Computed values

formula, space group, system, functional, remark, result
HfSnZr, No. 129, -, PBEsol, -, density of states within about 0.4 eV of the Fermi energy 0.774 states/eV per atom
Sr2RuGa, R3m, -, AM05, -, density of states within about 0.4 eV of the Fermi energy 0.705 states/eV per atom
niobium monosulfide, No. 164, "B_{S} defect, substitution level 1/18", r2SCAN, -, density of states within about 0.4 eV of the Fermi energy 0.584 states/eV per atom
Au2Cu3, P4/m, "Pt substituting for Au, 1 in 12", r2SCAN, -, density of states within about 0.4 eV of the Fermi energy 0.264 states/eV per atom
As4Ca3Cu2Ni2, No. 164, "Hf_{Ca} defect (next to 6 As and 6 Cu), substitution level 1/9", BEEF-vdW, -, density of states within about 0.4 eV of the Fermi energy 0.437 states/eV per atom
CrMoSc2, No. 99, "v_{Mo}^{×} defect, 32-atom supercell", PBEsol, -, density of states within about 0.4 eV of the Fermi energy 1.116 states/eV per atom
Hf2Ni, I4/mcm, "Cu substituting for Ni, 25% Cu", HSE06, "doubtful: the average over energy may be far from the value at the Fermi level itself, and can even change the other way", density of states within about 0.4 eV of the Fermi energy 0.687 states/eV per atom
Sc5Sn2Sb, I4/mcm, "neutral Sc vacancy (11-fold site), 32-atom cell", r2SCAN+SOC, "doubtful: the average over energy may be far from the value at the Fermi level itself, and can even change the other way", density of states within about 0.4 eV of the Fermi energy 1.004 states/eV per atom
GeMnSc, No. 129, "Fe_{Mn} defect, substitution level 1/8", HSE06, -, density of states within about 0.4 eV of the Fermi energy 0.347 states/eV per atom; spin polarization near the Fermi level -35.63 %; net spin magnetic moment per cell 28.71 Bohr magnetons; maximum site-projected spin moment 3.837 Bohr magnetons
HfInZr6, No. 187, -, HSE06, -, density of states within about 0.4 eV of the Fermi energy 0.602 states/eV per atom
TaPtCu4, F-43m, "Pd substituting for Cu, 1 in 16", PBEsol, -, density of states within about 0.4 eV of the Fermi energy 0.460 states/eV per atom
Ga3MgY4, No. 123, "Zn_{Mg} defect, substitution level 1/4", r2SCAN+SOC, -, density of states within about 0.4 eV of the Fermi energy 0.500 states/eV per atom